DFT results

At the DFT (r2SCAN) level, Lu$_3$CuSiSe$_7$ [P6$_3$, no. 173] shows a theoretical minimum direct band gap of 1.96 eV.
At the DFT (PBEsol) level, Hf$_2$GaB$_2$Bi [Imm2, no. 44] shows a theoretical bandgap of 0.00 eV.
According to DFT (r2SCAN), the (150) surface of TaNiB [Cmcm] (no spin) has a work function φ of 4.68 eV.
According to DFT (r2SCAN), HoIrSn [P$\bar{6}$2m, no. 189] has a compression modulus of 133 GPa.